Computed values

transition-state theory on r2SCAN+rVV10 predicts that the reaction C7H5O2* + H* → PhCOOH at a full inhibitor layer of benzoic acid (bound by PhCOOH + OH* → C7H5O2* + H2O; 5.0 per nm²) on amorphous HfO2 surface bearing 6.7 OH groups per nm² (1.19 nm² cell) (remark: this method missed its lab check on layers' densities and losses; one patch of a glass that a learned potential made) has a log10[k_des(product) (s⁻¹)] at 250 °C of 8.8.
transition-state theory on optB88-vdW//r2SCAN+rVV10 gives the reaction Cl* + Hf(NMe2)4 → NMe2* + HfCl(NMe2)3 (Hf(NMe2)4 = tetrakis(dimethylamido)hafnium) on β-Si3N4(0001) with 6.0 Cl and 6.0 NH per nm² (1.50 nm² cell, gas at 10 Pa) (remark: not checked against measurements) a log10[k_des(product) (s⁻¹)] at 250 °C of 11.8.
transition-state theory on optB88-vdW//r2SCAN+rVV10 predicts that the reaction O-H* + Hf(OtBu)4 → O-Hf(OtBu)3* + tBuOH (Hf(OtBu)4 = tetrakis(tert-butoxo)hafnium) at a full inhibitor layer of (dimethylamino)trimethylsilane (bound by SiMe3(NMe2) + H* → SiC3H9* + C2H7N; 2.8 per nm²), less one molecule per cell, on amorphous SiO2 surface bearing 4.1 OH groups per nm² (1.45 nm² cell, gas at 10 Pa) (remark: not checked against measurements; one patch of a glass that a learned potential made; the slab has a lower form; with estimated vibrations) has a log10[k_des(product) (s⁻¹)] at 250 °C of 12.6.